compound; space group; system; theory; remark; result
HfC (hafnium carbide); P-6m2, no. 187; -; DFT (LDA); doubtful: it includes the strain energy of another functional's geometry; energy relative to the P63mc phase 135.8 meV/atom
beta-antimony tetroxide; -; [100] axis strained uniaxially by +3%; DFT-PBEsol; without LO-TO splitting; highest-frequency Γ mode without LO–TO splitting 754 1/cm
Al₈CuNiIr₂; C222, no. 21; -; DFT-PBEsol; -; "ρ_calc 6.710 g/cc; average nearest-neighbor distance ⟨d_NN⟩ 2.523 Å; a 5.035 Å; b 8.426 Å; lattice parameter c 8.430 Å; average of the 10 shortest interatomic distances from the Ni site 2.524 Å"
W2Mo2S3Se5; Cm; +1% biaxial strain in the (100) plane; PET-OMat-S+D3(BJ) (machine-learned potential); -; V/N 19.2 Å3/atom
AuInSn; Cm; -; DFT (LDA); -; "a 15.41 Å; b 4.590 Å; lattice parameter c 6.540 Å; ρ_calc 10.19 g/cc; average nearest-neighbor distance ⟨d_NN⟩ 2.818 Å; interaxial angle β in the conventional cell 114.5 degrees"
Al₂GaScN₄; Pm, no. 6; (001) in-plane biaxial strain of +1.6%; mBJ; -; theoretical lowest direct bandgap 4.334 eV
C3Si2; R3m; +1% biaxial strain in the (0001) plane; GFN1-xTB (tight binding); -; harmonic average of the effective mass of holes over crystal directions 0.942 m_0
GeSi₁₁; P-4m2, no. 115; -; GFN1-xTB (tight binding); -; V/N 22.2 Å3/atom
InNiCo; P3m1, no. 156; (0001) in-plane biaxial strain of +3%; DFT-PBEsol; -; "density of states N(E) averaged over approximately E_F ± 0.2 eV 1.115 states/eV per atom; spin polarisation of the electronic states near the Fermi level -51.20 %; highest spin moment of any atom 1.078 μ_B; ΔE vs. the undeformed cell 22.83 meV/atom; mean biaxial stress (tension positive) 8.857 GPa"
Al₂Ta₃Ti₃C₄; P-3m1, no. 164; (0001) in-plane biaxial strain of +2.4%; MS2; -; density of states N(E) averaged over approximately E_F ± 0.4 eV 0.307 states/eV per atom
CoFe₂MnB₂; Cm, no. 8; -; DFT-PBEsol; -; net magnetic moment μ 0.83 Bohr magnetons per atom
Mo₄ZrHfN₆; C2/m, no. 12; -; DFT-r2SCAN; -; density of states N(E) averaged over approximately E_F ± 0.4 eV 0.449 states/eV per atom
AlGaB₂N₄; P-6m2, no. 187; under an applied pressure of 4 GPa; PBE+D3(BJ); -; harmonic average of the effective mass of holes over crystal directions 0.561 m_0
MoWV₂; Fm-3m, no. 225; -; DFT-r2SCAN; -; V/N 14.5 Å3/atom
PtCoFe; I4mm, no. 107; using the FeCoNi cell parameters; DFT (LDA); -; "density of states N(E) averaged over approximately E_F ± 0.2 eV 1.663 states/eV per atom; average Fermi velocity 2.711 10⁵ m/s; spin polarisation of the electronic states near the Fermi level 24.23 %; highest spin moment of any atom 1.791 μ_B"
NaCl-type copper(I) iodide; -; -; GFN1-xTB (tight binding); -; ΔE relative to the WZ phase 205.4 meV/atom